Computed values

| compound | symmetry | functional | K0 [GPa] |
|---|---|---|---|
| orthorhombic GaBF4 | Pnma, orthorhombic | DFT (r2SCAN) | 13 |